Simulation summary

| compound | case | method | remark | result |
|---|---|---|---|---|
| transition state for diffusion of H into the N-terminated ε-TaN(10-11) surface | θ_H = 1.2 atoms/nm², between the lowest energy minima in the depth ranges 0–2.15 Å and 2.15–4.3 Å | rev-vdW-DF2 | rough, as the saddle is mainly a motion of other atoms; the saddle leads to a state with a displaced host atom | vibrational frequency of H in the fixed host (lower of two modes across the path) 751 cm⁻¹; vibrational frequency of H in the fixed host (higher of two modes across the path) 1495 cm⁻¹ |
| the transition state for diffusion of H into the Si-terminated TaSi2(10-12) surface | the most weakly bound atom of an adsorbed layer of 9.8 H atoms/nm² (10 per cell), with the others left on the surface, between its most stable site up to 2.15 Å deep and that 2.15 to 4.3 Å deep | rev-vdW-DF2 | the saddle leads to a state with another adatom moved | vibrational frequency of H in the fixed host (lower of two modes across the path) 958 cm⁻¹; vibrational frequency of H in the fixed host (higher of two modes across the path) 1579 cm⁻¹ |
| Si-terminated MnP-type RhSi(011) slab with H in a subsurface interstitial position | cell axes ordered b < a < c, 10.1 atoms/nm² of H (8 per cell), weakest-bound adatom at its most stable site no deeper than 2.15 Å, remaining adatoms on the surface | rev-vdW-DF2 | - | vibrational frequency of H in the fixed host (lowest of three modes) 610 cm⁻¹; vibrational frequency of H in the fixed host (middle of three modes) 987 cm⁻¹; vibrational frequency of H in the fixed host (highest of three modes) 1206 cm⁻¹ |